Computed values

With LAK on r²SCAN geometries, we obtain for a Ga atom (bonded to 5 O; 3.84 Å from the defect) at interstitial H (charge -1; as a hydroxyl; nearest metals Zn at 2.4 Å, Zn at 2.4 Å, Ga at 2.5 Å, In at 2.9 Å and Ga at 2.9 Å) in low-density a-InGaZnO4 (ρ = 5.53 g/cm³) (remark: such values missed their lab check; a learned potential made the glass; metals trap two of the electrons, and in HSE06 such forms are almost never as stable as charge +1; includes a lasting rearrangement of the glass) a gallium-71 quadrupolar coupling C_Q of 12.8 MHz. With LAK on r²SCAN geometries, we obtain for a Ga atom (bonded to 4 O; 3.56 Å from the defect) at interstitial H (charge -1; as H on metal; nearest metals Zn at 1.6 Å, In at 2.2 Å, Ga at 2.2 Å, Ga at 3.3 Å and Zn at 3.6 Å) in amorphous In-Ga-Zn oxide (In:Ga:Zn = 1:2:1) (remark: such values missed their lab check; a learned potential made the glass; usually not the lowest form at this charge; includes a lasting rearrangement of the glass) a gallium-71 quadrupolar coupling C_Q of -17.7 MHz. With LAK on r²SCAN geometries, we obtain for a Ga atom (neighbours O at 1.83, 1.84 and 1.85 Å; H at 1.63 Å; nearest metal Ga at 2.75 Å; 1.63 Å from the defect) at an O vacancy holding one H (charge +1; as H on metal; the missing O was bonded to 3 Ga; nearest metals Ga at 1.8 Å, Ga at 1.8 Å, Ga at 2.2 Å, Ga at 3.5 Å and Ga at 3.9 Å) in amorphous In-Ga mixed oxide with a molar In-to-Ga ratio of 1:5 (remark: such values missed their lab check; a learned potential made the glass; the sign means little, as η is near 1) a gallium-71 quadrupolar coupling C_Q of -18.2 MHz and a quadrupole asymmetry parameter η of 0.98. With LAK on r²SCAN geometries, we obtain for a Ga atom (bonded to 5 O; 3.24 Å from the defect) at interstitial H (charge -1; as a hydroxyl; nearest metals Ga at 2.4 Å, Ga at 2.4 Å, Ga at 2.5 Å, Ga at 2.8 Å and Ga at 3.2 Å) in amorphous Ga2O3 (remark: such values missed their lab check; a learned potential made the glass; metals trap two of the electrons, and in HSE06 such forms are almost never as stable as charge +1; includes a lasting rearrangement of the glass) a gallium-71 quadrupolar coupling C_Q of 19.1 MHz. With LAK on r²SCAN geometries, we obtain for a Ga atom (bonded to 4 O at 1.81 to 1.90 Å) (the higher in coupling of 2 such) in amorphous phase of In-Ga-Zn-O with 2:3:1 cation stoichiometry (no defects, quench #2) (remark: such values missed their lab check; a learned potential made the glass) a gallium-71 quadrupolar coupling C_Q of 19.4 MHz. Calculations on a Ga atom (bonded to 4 O; 3.97 Å from the defect) at an O vacancy (charge 0; the missing O was bonded to 2 Ga and 1 Zn; nearest metals Ga at 1.5 Å, Ga at 1.8 Å, Ga at 3.2 Å, Zn at 3.3 Å and Zn at 3.4 Å) in amorphous In-Ga-Zn oxide (In:Ga:Zn = 1:1:2) with HSE06 on r²SCAN geometries (remark: such values missed their lab check; a learned potential made the glass; includes a lasting rearrangement of the glass) yield a gallium-71 quadrupolar coupling C_Q of -26.4 MHz. Calculations on a Ga atom (bonded to 4 O; 3.77 Å from the defect) at interstitial H (charge -1; as a hydroxyl; nearest metals Zn at 2.5 Å, In at 2.7 Å, Ga at 2.8 Å, In at 2.8 Å and In at 3.0 Å) in amorphous In-Ga-Zn oxide (In:Ga:Zn = 1:3:2) with LAK on r²SCAN geometries (remark: such values missed their lab check; a learned potential made the glass; metals trap two of the electrons, and in HSE06 such forms are almost never as stable as charge +1; includes a lasting rearrangement of the glass) yield a gallium-71 quadrupolar coupling C_Q of -22.9 MHz.